Simulation summary

the RPA on parting layers (on PBEsol's orbitals, with r2SCAN+U+rVV10's spacing and relaxation) gives CrOCl [Pmmn, No. 59] a RPA interlayer binding energy of 12.1 meV/Å^2. the RPA on parting layers (on PBEsol's orbitals, with r2SCAN+rVV10's spacing and relaxation) gives LiHCO3 [P-1, No. 2] a RPA interlayer binding energy of 46.7 meV/Å^2. the RPA on parting layers (on PBEsol's orbitals, with r2SCAN+rVV10's spacing and relaxation) gives NaSnP [P6_3mc, No. 186] a RPA interlayer binding energy of 65.2 meV/Å^2. the RPA on parting layers (on PBEsol's orbitals, with r2SCAN+rVV10's spacing and relaxation) predicts that FeSn2(CN)6 [P-3, No. 147] has a RPA interlayer binding energy of 21.3 meV/Å^2. the RPA on parting layers (on PBEsol's orbitals, with r2SCAN+rVV10's spacing and relaxation) gives TlRhO2(OH)2 [Pc, No. 7] a RPA interlayer binding energy of 62.1 meV/Å^2. the RPA on parting layers (on PBEsol's orbitals, with r2SCAN+rVV10's spacing and relaxation) predicts that Bi4Mo2O11(O2) [P1, No. 1] has a RPA interlayer binding energy of 27.5 meV/Å^2. the RPA on parting layers (on PBEsol's orbitals, with r2SCAN+rVV10's spacing and relaxation) gives SbPO4 [P2_1/m, No. 11] a RPA interlayer binding energy of 28.7 meV/Å^2. the RPA on parting layers (on PBEsol's orbitals, with r2SCAN+rVV10's spacing and relaxation) gives Mo2Re3O2N8H5 [Cm, No. 8] a RPA interlayer binding energy of 58.7 meV/Å^2. the RPA on parting layers (on PBEsol's orbitals, with r2SCAN+rVV10's spacing and relaxation) gives SrSnF4 [P4/nmm, No. 129] a RPA interlayer binding energy of 11.3 meV/Å^2. the RPA on parting layers (on PBEsol's orbitals, with r2SCAN+D4's spacing and relaxation) predicts that VO2(IO3) [Pc, No. 7] has a RPA interlayer binding energy of 33.9 meV/Å^2. the RPA on parting layers (on PBEsol's orbitals, with r2SCAN+D4's spacing and relaxation) predicts that Bi(OH)2F [Pmmn, No. 59] has a RPA interlayer binding energy of 32.7 meV/Å^2. the RPA on parting layers (on PBEsol's orbitals, with r2SCAN+rVV10's spacing and relaxation) predicts that Li2H4TeO6 [C2/m, No. 12] has a RPA interlayer binding energy of 48.1 meV/Å^2. the RPA on parting layers (on PBEsol's orbitals, with r2SCAN+rVV10's spacing and relaxation) gives MgV2O4(OH)4 [C2, No. 5] a RPA interlayer binding energy of 22.8 meV/Å^2. the RPA on parting layers (on PBEsol's orbitals, with r2SCAN+rVV10's spacing and relaxation) predicts that Na2Sn(OH)6 [R-3] has a RPA interlayer binding energy of 18.0 meV/Å^2. the RPA on parting layers (on PBEsol's orbitals, with r2SCAN+rVV10's spacing and relaxation) gives SrBiO2Cl [I4mm, No. 107] a RPA interlayer binding energy of 33.4 meV/Å^2. the RPA on parting layers (on PBEsol's orbitals, with r2SCAN+D4's spacing and relaxation) gives WS2 [P-62c, No. 190] a RPA interlayer binding energy of 15.2 meV/Å^2. the RPA on parting layers (on PBEsol's orbitals, with r2SCAN+rVV10's spacing and relaxation) predicts that NaGaSnP2 [R3m, No. 160] has a RPA interlayer binding energy of 74.7 meV/Å^2. the RPA on parting layers (on PBEsol's orbitals, with r2SCAN+rVV10's spacing and relaxation) gives TlSbO3 [P6_322, No. 182] a RPA interlayer binding energy of 10.7 meV/Å^2. the RPA on parting layers (on PBEsol's orbitals, with r2SCAN+rVV10's spacing and relaxation) predicts that AlMo3Si2ON8H3 [Cm, No. 8] has a RPA interlayer binding energy of 36.6 meV/Å^2. the RPA on parting layers (on PBEsol's orbitals, with r2SCAN+rVV10's spacing and relaxation) gives LiSnN [P6_3mc, No. 186] a RPA interlayer binding energy of 60.9 meV/Å^2. the RPA on parting layers (on PBEsol's orbitals, with r2SCAN+D4's spacing and relaxation) gives PoTe2 [P-3m1] a RPA interlayer binding energy of 21.3 meV/Å^2. the RPA on parting layers (on PBEsol's orbitals, with r2SCAN+rVV10's spacing and relaxation) predicts that Tl2O [P6_3/mmc, No. 194] has a RPA interlayer binding energy of 19.9 meV/Å^2. the RPA on parting layers (on PBEsol's orbitals, with r2SCAN+D4's spacing and relaxation) gives LaBiOS2 [Pmn2_1, No. 31] a RPA interlayer binding energy of 32.9 meV/Å^2. the RPA on parting layers (on PBEsol's orbitals, with r2SCAN+rVV10's spacing and relaxation) predicts that rhombohedral Bi2Se3 has a RPA interlayer binding energy of 18.6 meV/Å^2.